Computed values

PBE+D3 gives rock-salt lanthanum monoselenide in Fm-3m, No. 225 a D(E) averaged from about 0.4 eV below to about 0.4 eV above EF of 0.626 states/eV per atom.
GGA-PBEsol gives Si on the P site (Si_{P}) in Y2PCl3 in P4/mmm, No. 123 (on 1 of 4 sublattice sites) (remark: doubtful) a D(E) averaged from about 0.4 eV below to about 0.4 eV above EF of 0.193 states/eV per atom.
GGA-PBEsol gives Ti3AlCrN5 in Cm, No. 8 a D(E) averaged from about 0.4 eV below to about 0.4 eV above EF of 0.328 states/eV per atom, a DOS spin polarization near EF of -13.96 %, a maximum atom-resolved spin moment of 1.151 Bohr magnetons and a formation energy referenced to the C2/m phases of Ti3Cr2N5 and Ti3Al2N5 of -11.55 meV atom⁻¹.
DFT-LDA predicts that Ga on the Ni site (Ga_{Ni}) (next to 9 Al, 1 Cu and 4 Ni) in Ni2CuAl3 in P4mm, No. 99 (on 1 of 8 sublattice sites) has a D(E) averaged from about 0.4 eV below to about 0.4 eV above EF of 0.321 states/eV per atom.
PBE+D3(BJ) predicts that a neutral Se vacancy defect (Vac_{Se}) (site 4 of 4) in TaSSe in P3m1, No. 156 (calculated in a cell of 36 atoms) has a D(E) averaged from about 0.4 eV below to about 0.4 eV above EF of 0.582 states/eV per atom.
r²SCAN predicts that NiZnSe2 in R-3m, No. 166 (biaxial ε∥ = -1.6% in (0001) ∥ {111}_cubic) has a D(E) averaged from about 0.4 eV below to about 0.4 eV above EF of 0.606 states/eV per atom.
GGA-PBEsol predicts that a neutral Nb vacancy defect (Vac_{Nb}) in ordered Ta0.5Nb0.5Co2 in F-43m, No. 216 (calculated in a cell of 24 atoms) has a D(E) averaged from about 0.4 eV below to about 0.4 eV above EF of 1.430 states/eV per atom and a DOS spin polarization near EF of -11.02 %.
r²SCAN predicts that C on the N site (C_{N}) (site 1 of 6) in ordered Hf0.5Zr0.5N in Pm, No. 6 (on 1 of 12 sublattice sites) has a D(E) averaged from about 0.4 eV below to about 0.4 eV above EF of 0.292 states/eV per atom.
r²SCAN predicts that a neutral Nb vacancy defect (Vac_{Nb}) in A15 triniobium tin (calculated in a cell of 32 atoms) has a D(E) averaged from about 0.4 eV below to about 0.4 eV above EF of 0.993 states/eV per atom.
optB88-vdW predicts that P substituting for Se (next to 3 W) in NbWSe4 in P-6m2 (25% P) (remark: doubtful) has a D(E) averaged from about 0.4 eV below to about 0.4 eV above EF of 0.668 states/eV per atom.
r²SCAN gives a neutral Mo antisite on the Be site (Mo_{Be}) (site 1 of 2) in hexagonal Laves phase Be2Mo (calculated in a cell of 36 atoms) a D(E) averaged from about 0.4 eV below to about 0.4 eV above EF of 0.282 states/eV per atom.
GGA-PBE gives moncheite (platinum ditelluride) a D(E) averaged from about 0.4 eV below to about 0.4 eV above EF of 0.382 states/eV per atom.
r²SCAN gives bct indium a D(E) averaged from about 0.4 eV below to about 0.4 eV above EF of 0.416 states/eV per atom.
LAK gives a neutral Nb antisite on the Ta site (Nb_{Ta}) (site 1 of 2) in ordered Ta0.75Nb0.25C in Pmmm, No. 47 (calculated in a cell of 32 atoms) a D(E) averaged from about 0.4 eV below to about 0.4 eV above EF of 0.293 states/eV per atom.
GGA-PBE gives ordered Ge0.5Si2.5PN3 in Pm, No. 6 a D(E) averaged from about 0.4 eV below to about 0.4 eV above EF of 0.197 states/eV per atom.
r2SCAN+rVV10 predicts that TiRuIrAl in P4mm has a D(E) averaged from about 0.4 eV below to about 0.4 eV above EF of 0.398 states/eV per atom.
GGA-PBE gives a neutral Ta vacancy defect (Vac_{Ta}) (6-fold site) in TaMoN2 in P3, No. 143 (calculated in a cell of 36 atoms) a D(E) averaged from about 0.4 eV below to about 0.4 eV above EF of 0.375 states/eV per atom.
GGA-PBEsol gives Sn substituting for Sb (next to 1 B) in In3B2AlSb6 in P2 (1 in 12) a D(E) averaged from about 0.4 eV below to about 0.4 eV above EF of 0.180 states/eV per atom.
GGA-PBE gives Zn on the Al site (Zn_{Al}) in IrCuAl2 in P4/mmm, No. 123 (x_Zn = 12.5%) a D(E) averaged from about 0.4 eV below to about 0.4 eV above EF of 0.266 states/eV per atom.
DFT-LDA gives Ga on the Sb site (Ga_{Sb}) in cuprostibite (dicopper antimonide) (on 1 of 8 sublattice sites) a D(E) averaged from about 0.4 eV below to about 0.4 eV above EF of 0.317 states/eV per atom.
GFN1-xTB (tight binding) gives ZrMoS4 in Pmmn, No. 59 (remark: doubtful: it relaxed to a cell whose proportions differ from the given one's by over 8%) a D(E) averaged from about 0.4 eV below to about 0.4 eV above EF of 0.586 states/eV per atom.
GGA-PBE predicts that Mg2AgLa in Fm-3m has a D(E) averaged from about 0.4 eV below to about 0.4 eV above EF of 0.545 states/eV per atom and a highest Gamma-point phonon wavenumber of the calculated cell of 220.5 cm⁻¹.
DFT-LDA gives an atomically thin sheet of NbWS3Se (remark: doubtful) a D(E) averaged from about 0.4 eV below to about 0.4 eV above EF of 0.486 states/eV per atom.
GGA-PBEsol predicts that As substituting for Se (10-fold site) in a sheet of PdTa2S4Se2 (25% As) has a D(E) averaged from about 0.4 eV below to about 0.4 eV above EF of 0.241 states/eV per atom.